Simulation summary

r²SCAN gives Dy4Se7 [Pc] a mean atomic volume of 24.1 A^3/atom.
r²SCAN predicts that LiMgTa2N4 [I-4m2] has a mean atomic volume of 10.0 A^3/atom.
r²SCAN gives In2HfO5 [Pnma] a mean atomic volume of 12.8 A^3/atom.
r²SCANh gives Mg16PoSe8S7 [I-42m] (non-spin-polarized) a mean atomic volume of 25.1 A^3/atom.